Computed values

compound & symmetry & system & theory & result \\
\hline
Cr4Ga2CN & P-3m1 & - & r²SCAN & shear modulus of elasticity 105 GPa; elastic modulus 254 GPa \\
ordered Mg$_{0.5}$Cd$_{0.5}$Te$_{0.5}$S$_{0.5}$ & No. 160 & - & strained cells' stresses (r2SCAN+rVV10) & longitudinal elastic stiffness given to AMSET 68 GPa \\
Sr$_{2}$CuGa$_{7}$ & No. 115 & (110)-oriented surface & r²SCAN & work function Φ 3.55 eV \\
Cr$_{2}$Pt$_{2}$AlGe & No. 187 & - & r2SCAN+DMFT at 600 K with a fixed double counting & relative resistivity variation (assumed scattering rate 1/τ → 0.1/τ) 8 %; DMFT power factor in the paramagnetic state at 600 K 0.1 μW/(cm K²); electronic contribution to the thermal conductivity of the paramagnetic phase at 600 K (DMFT) 12.2 W/m-K \\
Sc$_{5}$GeTe$_{5}$ & No. 12 & - & r2SCAN, for the best-conducting or the mean polarisation & lowest plasmon energy ħω_p (highest-conductivity or averaged polarization) 0.75 eV \\
CuAl2Se4 & I-4 & - & r2SCAN+rVV10 & heat of formation -0.72 eV per atom \\
Cu$_{2}$Mn$_{3}$O$_{8}$ & No. 12 & - & r²SCAN & theoretical VBM–CBM gap 0.78 eV \\
Y$_{3}$AlS$_{6}$ & No. 36 & (110)-oriented surface & r²SCAN & γ$_{surf}$ 0.62 J/m^2 \\